Task: estimate the LDA result for tetragonal CsRb$_3$H$_2$Br$_2$ (I4/mmm).
Answer: bulk modulus 17 GPa

Task: estimate the PBE result for orthorhombic Ti$_2$VMoSi$_8$ (C222).
Answer: volume 13.7 Å³/atom